| formula | space group | system | functional | remark | result |
|---|---|---|---|---|---|
| Sr<sub>3</sub>TiCr<sub>2</sub>O<sub>9</sub> | P3m1, trigonal | - | HISS | - | maximum site-projected spin moment 1.741 μB |
| Ca6SnO8 | Fm-3m | H substituting for O (6-fold site), 1 in 16 | sX-LDA | - | computed largest gap near E<sub>F</sub> 4.275 eV; computed E<sub>LUMO</sub> − E<sub>HOMO</sub> 0.000 eV |
| ScSbSe<sub>2</sub>Te | Cm, monoclinic | ultrathin sheet, 1L | HSE06+D3(BJ) | - | computed lowest direct bandgap 1.399 eV |
| Sc<sub>4</sub>Pd<sub>2</sub>AuIn | R-3m, rhombohedral | (11-20) surface, thickness t = 4.7 Å | HSE06 | doubtful: it includes the strain energy of another functional's geometry | specific surface energy 1.1 J/m2 |
| Fe2Pt2Ni5 | C2/m | (100) surface, 12.0 Å film | vdW-DF-cx | - | magnetic moment 1.1 Bohr magnetons per atom |
| TiSn<sub>3</sub>S<sub>6</sub>Se<sub>2</sub> | P3m1, trigonal | neutral point defect Li<sub>i</sub>, 36 atoms/cell | r2SCAN+D3(BJ) | - | maximum host-atom displacement 0.292 Å |
| Al3PAs2 | I-4m2 | - | TASK | - | computed lowest direct bandgap 2.823 eV |
| Co3Ni8 | C2/m | (100) surface, 3.8 Å film | PBEsol | - | electronic density of states near the Fermi level (within about 0.2 eV) 1.501 states/eV per atom; spin polarisation in the vicinity of the Fermi level -76.47 %; maximum site-projected spin moment 1.890 μB |
| ordered Sn<sub>0.0625</sub>Si<sub>0.4375</sub>Ge<sub>0.5</sub> | Amm2, orthorhombic | neutral point defect Sn<sub>Si</sub> (site 2 of 4), 32 atoms/cell | GFN1-xTB (tight binding) | - | computed largest gap near E<sub>F</sub> 0.308 eV; computed E<sub>LUMO</sub> − E<sub>HOMO</sub> 0.308 eV |
| CaFeNiSi<sub>2</sub> | I-4m2, tetragonal | - | r2SCAN | - | cell parameter a 3.884 Å; lattice constant c 9.926 Å |
| Y<sub>3</sub>InO | P6<sub>3</sub>/mmc, hexagonal | neutral point defect V<sub>In</sub>, 30 atoms/cell | TM | - | electronic density of states near the Fermi level (within about 0.4 eV) 0.980 states/eV per atom |
| Hf<sub>4</sub>SnSe<sub>8</sub>Te<sub>2</sub> | P3m1, trigonal | point defect Br<sub>Te</sub> (site 1 of 2), 1/6 substitution | r2SCAN | - | electronic density of states near the Fermi level (within about 0.4 eV) 0.173 states/eV per atom |